Calculated properties

a mean-field microkinetic model on optB88-vdW//rev-vdW-DF2 (worse than guessing on published processes) gives thermal ALD of Ni2Al3 on Al-terminated Ni2Al3(10-11) from Ni(CH2CHCH2)Cp, then Al(N(CH3)2)3, then H2 (doses: 10 Pa for 2 s then 100 Pa for 10 s then 100 Pa for 10 s, with 5 s purges) (remark: this model missed its lab check; growth from the precursor alone may be false; the model has no sink for the precursor's carbon, so any that stays limits growth; self-limited growth, off the film's composition, with solid C favoured; the cycles swing, perhaps falsely, and their mean is taken) a net Al growth per cycle (400 °C) of 0.45 atoms/nm² and a net Ni growth per cycle (400 °C) of 0.46 atoms/nm².
a mean-field microkinetic model on RPBE//rev-vdW-DF2 (worse than guessing on published processes) gives thermal ALD of CuAl2 on Al/Cu-terminated θ-CuAl2(101) from [Cu(Me-amd)]2, then AlI3, then H2 (doses: 10 Pa for 2 s then 100 Pa for 10 s then 100 Pa for 10 s, with 5 s purges, Me-amd: N,N'-dimethylacetamidinate) (remark: this model missed its lab check; growth from the precursor alone may be false; the precursor already loosens a ligand as it lands; the model has no sink for the precursor's carbon, so any that stays limits growth; saturation is unsure, as dense layers rebuild the surface; no growth of CuAl2, with solid C favoured; that may be false, as this functional puts deposition too far uphill; not yet steady) a net Al growth per cycle (100 °C) of -0.0098 atoms/nm² and a net Cu growth per cycle (100 °C) of 0.030 atoms/nm².
a mean-field microkinetic model on optB88-vdW//rev-vdW-DF2 (worse than guessing on published processes) gives thermal ALD of NiAl on Al-terminated NiAl(100) from Ni(dmap)2, then Al(C2H5)3 (doses: 10 Pa for 2 s then 100 Pa for 10 s, with 5 s purges, dmap: 1-dimethylamino-2-propoxide) (remark: this model missed its lab check; growth from the precursor alone may be false; the precursor already loosens a ligand as it lands; the model has no sink for the precursor's carbon, so any that stays limits growth; saturation is unsure, as dense layers rebuild the surface; unlimited, CVD-like growth from an endless supply of gas, off the film's composition, with solid C favoured; not yet steady) a net Al growth per cycle (100 °C) of 0.00 atoms/nm², a net Ni growth per cycle (100 °C) of 21 atoms/nm², a net Al growth per cycle (400 °C) of 450 atoms/nm² and a net Ni growth per cycle (400 °C) of 29000 atoms/nm².